{"formula": "Nb₂PdS₆", "sg": "C2/m, no. 12", "case": "isolated sheet, 1 monolayer", "xc": "LDA", "remark": "doubtful: it includes the strain energy of another functional's geometry", "energy of formation [eV per atom]": -0.91}